Simulation summary

KCaDyCl6 (space group P-31c) by DFT-HSE06 (remark: 4f levels left out) → calculated least direct gap 6.86 eV
RbTmGeTe3 (space group P21/m) by r²SCAN+rVV10 (remark: 4f levels left out) → calculated least direct gap 0.96 eV
K3Ac2BiSe6 (space group C2/m) by DFT-HSE06 → calculated least direct gap 3.63 eV, calculated band gap with spin-orbit coupling 2.76 eV, calculated least direct gap with spin-orbit coupling 2.81 eV
GaTeI7 (space group Pc) by DFT-HSE06 → calculated least direct gap 2.56 eV, calculated band gap with spin-orbit coupling 2.18 eV, calculated least direct gap with spin-orbit coupling 2.31 eV
Ca2CdUS6 (space group R3) by DFT-HSE06 → calculated least direct gap 2.34 eV, calculated band gap with spin-orbit coupling 2.03 eV, calculated least direct gap with spin-orbit coupling 2.16 eV
B3AsO6 (space group C2/c) by DFT-HSE06 → calculated least direct gap 6.01 eV, calculated band gap with spin-orbit coupling 5.70 eV
NaPu2Br6 (space group R3) by r²SCAN+U → calculated least direct gap 0.29 eV, calculated band gap with spin-orbit coupling 0.21 eV
KGa2VO6 (space group C2/c) by DFT-HSE06 → calculated least direct gap 4.61 eV, calculated band gap with spin-orbit coupling 4.58 eV